Simulation summary

When Ti2FeRuAl4 (P-4m2) is calculated with DFT (LDA) (remark: doubtful: it includes the strain energy of another functional's geometry), the mixing enthalpy with respect to F-43m TiRuAl2 and F-43m TiFeAl2 is 3.974 meV atom⁻¹.

When Ti4FeRu3Al8 (No. 215) is calculated with SCAN (remark: doubtful: it includes the strain energy of another functional's geometry), the mixing enthalpy with respect to F-43m TiRuAl2 and F-43m TiFeAl2 is 0.592 meV atom⁻¹.